First-principles data

Task: estimate the rev-vdW-DF2 result for HfH(cyclo[CCHCHCHCH]) adsorbed on Hf/N-terminated HfN(100).
Answer: minimum adsorbate–surface Hf–N distance 2.10 angstrom, shortest bond from adsorbate Hf to surface Hf 3.08 angstrom, minimum adsorbate–surface C–Hf distance 2.27 angstrom, minimum adsorbate–surface H–Hf distance 2.03 angstrom, maximum Hf–C bond distance in the adsorbate 2.59 angstrom and longest C-C bond length in the adsorbate 1.45 angstrom